Computed values

NiF2 surface with (110) orientation, reaction Ni* + F* + Ga(NMe2)3(g) → Ni(NMe2)* + GaF(NMe2)2(g) at a top Ni atom (originally bonded to 5 F), cell area 1.20 nm² by r²SCAN+rVV10 (remark: not checked against measurements) -> reaction energy of the ligand's uptake 0.56 eV
InF3(01-12), reaction In(OiPr)2* + F* + iPrOH(g) → In(OiPr)3* + HF(g) at a top In atom (originally bonded to 6 F), 1.17 nm² cell by RPBE//r²SCAN+rVV10 (remark: not checked against measurements; a state may be metastable) -> reaction energy of the ligand's uptake 1.36 eV